Calculated properties

Formula	Symmetry	Case	Theory	Remark	Result
monoclinic ZrO2	P21/c	W on Zr's site	hybrid DFT (HSE06)	spin-orbit coupling matters here, and is left out; less sure for a partly filled d or f shell; the host's gap may be too narrow	E(2+/+) - E_VBM 2.97 eV; E_CBM - E(2+/+) 2.30 eV; E(+/0) - E_VBM 3.55 eV; E_CBM - E(+/0) 1.71 eV; E(0/−) - E_VBM 5.15 eV; E_CBM - E(0/−) 0.12 eV
C2H6* → 2 CH3* on Rh(211)	-	-	harmonic transition-state theory on RPBE//rev-vdW-DF2	-	common logarithm of the rate constant of the back reaction in s⁻¹ per site, at 300 °C and unit coverages -2.3; log10 of the reactive sticking coefficient at 300 °C -17.7
hexafluorobutadiene adsorbed on bare Mo(110)	-	coverage 0.89 per nm², reacted: split into C4F4 (on Mo) and 2 × F (on Mo), 2 C-F bonds opened	r²SCAN+rVV10	this method missed its lab check; other products may be lower	reactive adsorption energy relative to the gas-phase molecule (negative = exothermic) -7.80 eV
a-In-Zn-O (cation ratio In:Zn = 1:2)	-	O atom (neighbours Zn at 1.98 Å (which has 4 O), Zn at 2.02 Å (4 O), Zn at 2.12 Å (4 O), In at 2.15 Å (5 O); 2.67 Å from the defect) at an O vacancy holding two H (charge +1; as two H on metals; the missing O was bonded to 1 In and 3 Zn; nearest metals Zn at 1.7 Å, In at 1.9 Å, Zn at 2.2 Å, Zn at 2.7 Å and In at 3.2 Å)	HSE06 on r²SCAN geometries	a learned potential made the glass; this form is never the stable one in HSE06	isotropic component of the ¹⁷O hyperfine tensor -10.2 MHz; principal value of A(¹⁷O) with the smallest magnitude -1.1 MHz; intermediate-magnitude ¹⁷O A-tensor principal component -1.2 MHz; ¹⁷O hyperfine tensor eigenvalue of greatest magnitude -28.5 MHz
hydroxylated α-cristobalite SiO2(101) with 4.9 single silanols per nm²	-	reaction O-AlMe2* + H → O-AlMe(CH2)* + H2 (hydrogen abstraction by a radical; following O-H* + AlMe3 → O-AlMe2* + CH4; the grafted Al is bonded to one O and one OH of the surface), 1.63 nm² surface cell	RPBE//r²SCAN+rVV10	not checked against measurements	E_ads before reaction (negative = bound) 0.06 eV; reaction energy ΔE, separated reactants → separated products -0.25 eV; product-complex energy relative to the separated reactants (products adsorbed, not yet desorbed) -0.22 eV; desorption energy of the gas-phase product -0.03 eV
InGaZnO4	P2/m	Zn on Ga's site next to Zn on Ga's site, Ga and Zn ordered in rows, charge 0, spin 1, about C2h symmetry, nucleus: Zn with 4 O at 1.93 to 2.01 Å, part of the defect, 2.01 Å from the atom with the most spin, mean of 2 alike	r²SCAN on HSE06 geometries	-	∫(ρ↑ − ρ↓) dV over the atom's Voronoi cell 0.043 electrons
clean Si0.75Ge0.25(001)-(2×1) strained to Si (−1.0%)	-	reaction SiH2Cl2(g) → SiHCl2* + H* (dissociative adsorption) at the two atoms of one dimer (bare Ge and bare Ge), 2.36 nm² surface cell	transition-state theory on r²SCAN+rVV10	this method missed its lab check on barriers; one random arrangement of the alloy	log10 of the surface reaction rate constant in s⁻¹, starting from the adsorbed state, at 800 °C 9.4; log10 of the surface reaction rate constant in s⁻¹, starting from the adsorbed state, at 1000 °C 9.8
elementary step SiHCl2* + * → SiHCl* + Cl* on CoSi2(111) with Si termination	-	-	RPBE//rev-vdW-DF2	-	transition-state energy relative to the adsorbed reactant 0.24 eV
lone Ir adatom at a B-type step edge on the Ir(111) surface	-	-	DFT (PBEsol)	the same calculation in r2SCAN+rVV10 missed its lab check on barriers	upper-terrace surface diffusion activation energy, hop mechanism 0.405 eV; barrier to adatom hopping along the ascending step edge, on the lower terrace side 1.027 eV; energy barrier for an adatom at the upper step edge to hop down to the lower terrace 0.410 eV; Ehrlich–Schwoebel barrier for hopping (step-descent saddle energy minus terrace saddle energy) -0.255 eV; activation energy for step descent via the exchange mechanism, starting at the upper edge 0.584 eV; E_ES (exchange), descent saddle relative to terrace saddle -0.081 eV
Si0.5Ge0.5(100)-(2×1), with one Cl on each dimer atom	-	etch step (*Si)2(*SiCl)GeCl + Cl2(g) → (*Si)2GeCl2 + *SiCl2 (Cl2 breaking the Ge-Si dimer bond), starting geometry around one Ge atom: Ge-Cl bond of 2.16 Å, Ge-Si bonds of 2.40, 2.41 and 2.46 Å, in a cell of 1.22 nm²	transition-state theory on HSE06-D3(BJ)//r²SCAN+rVV10 with a ωB97M-V cluster correction	r2SCAN+rVV10 missed its lab check on barriers; a lower path may exist; one random arrangement of the alloy	log10 of the reaction rate per free site (s⁻¹) from the gas at 1 Torr and 25 °C -28.1; log10 of the reaction rate per free site (s⁻¹) from the gas at 1 Torr and 250 °C -15.1; log10 of the reaction rate per free site (s⁻¹) from the gas at 1 Torr and 600 °C -8.1; log10 of the surface reaction rate constant in s⁻¹ at 25 °C, from the adsorbed state -21.0; log10 of the surface reaction rate constant in s⁻¹ at 250 °C, from the adsorbed state -7.1
one In atom filling a single Ti vacancy 4.0 Å beneath the Al-terminated (110) facet of Al3Ti	-	-	RPBE on rescaled rev-vdW-DF2 geometries	the same calculation in rev-vdW-DF2 missed its lab check on pure metals	ΔE for host + InH3(g) → host with In in place of one Ti + 3/2 H2(g) + Ti(s) 0.48 eV
rutile-structured TiO2	-	(100) film at +0.5% biaxial strain, space group Pnnm	DD-PBE0 on r²SCAN+rVV10 geometries	not checked against measurements	calculated bandgap 2.99 eV